Q: What does rev-vdW-DF2 give for an ordered monolayer of the alcohol C10H5F17O (R-OH → RO* + H*, R = 1H,1H,2H,2H-perfluorodecyl, H* on a surface anion) on unmodified AlN (10-10) surface (2.59 molecules per square nanometre, with 2 in the computational cell)?
A: The number of gauche bonds in the tails is 2 per cell, the mean number of bonds to the surface is 1.5 per molecule, the mean bond length from the molecule's O to the surface's Al is 1.75 Å and the bond length from the molecule's F to the surface's Al is 2.07 Å.

Task: estimate the optB88-vdW//rev-vdW-DF2 result for the dissociation of adsorbed (CH₃)₂NNH₂ to adsorbed N(CH₃)₂ and NH₂ on the Ir(111) surface with NH preadsorbed at a coverage of 7.8 nm⁻² (periodic surface cell of 1.03 square nanometres) (remark: the same calculation in rev-vdW-DF2 missed its lab check on clean surfaces' barriers; the layer has a lower arrangement that the search missed).
Answer: activation barrier from the adsorbed reactant 0.79 eV